Calculated properties

Task: estimate the DFT (PBEsol) result for Na2CdGeTe2Se2 in C2 (remark: doubtful).
Answer: mean electronic dielectric constant ε∞ 8.732 and long-wavelength index of refraction (isotropic average) 2.955

Q: What does r2SCAN meta-GGA give for Sr2TaNO3 in Cmcm (-3.6% biaxial strain in the (010) plane, other dimensions held) (remark: doubtful)?
A: The mean electronic dielectric constant ε∞ is 5.176 and the long-wavelength index of refraction (isotropic average) is 2.275.